First-principles data

[r2SCAN] calcite-type cadmium(II) carbonate: quadrupole coupling size (O) = 7.49 MHz, highest NQR line (O) = 1.99 MHz
[r2SCAN] Al1 B1 C1 [P-6m2]: quadrupole coupling size (B) = 3.35 MHz, highest NQR line (B) = 1.67 MHz, field gradient Vzz (C) = 2.81 ×10²¹ V/m², field gradient's asymmetry (C) = 0.00
[r2SCAN+rVV10] Cs1 S6 Sb1 [P2_1/c]: quadrupole coupling size (Sb) = 357 MHz, highest NQR line (Sb) = 107 MHz
[r2SCAN+U] CaNiPd3O8 [R-3m]: quadrupole coupling size (Ni) = 2.93 MHz, highest NQR line (Ni) = 1.46 MHz
[r2SCAN+rVV10] H6 I2 N2 Sr1 [C2/m]: quadrupole coupling size (N) = 3.52 MHz, highest NQR line (N) = 2.66 MHz, field gradient Vzz (I) = -8.16 ×10²¹ V/m², field gradient's asymmetry (I) = 0.33, quadrupole coupling size (I) = 136 MHz, highest NQR line (I) = 39.9 MHz
[r2SCAN] V4ZnInC2 [P-6m2]: quadrupole coupling size (In) = 363 MHz, highest NQR line (In) = 60.5 MHz, field gradient Vzz (C) = 0.14 ×10²¹ V/m², field gradient's asymmetry (C) = 0.00
[r2SCAN] LaTi2Rh2 [I4/mmm]: quadrupole coupling size (Ti) = 24.7 MHz, highest NQR line (Ti) = 5.30 MHz, field gradient Vzz (Rh) = -9.99 ×10²¹ V/m², field gradient's asymmetry (Rh) = 0.00
[r2SCAN] ordered In0.125Ga0.75Al0.125 [P4/mmm]: quadrupole coupling size (Al) = 1.24 MHz, highest NQR line (Al) = 0.372 MHz